DFT results

r2SCAN+rVV10 run on a free-standing (101) film of 8 cation layers cut from non-polar orthorhombic (Pbcn) HfO2, indexed on a 4.9 × 5.7 × 5.2 Å cell, with 3 H2O taken up on each face per 41 Å² cell (remark: not checked against measurements) finished: surface stress along the cell's 5.71 Å edge (positive if tensile) = 0.01 N/m, surface stress perpendicular to the cell's 5.71 Å edge (positive if tensile) = -0.40 N/m, magnitude of the shear surface stress along the cell's 5.71 Å edge = 0.34 N/m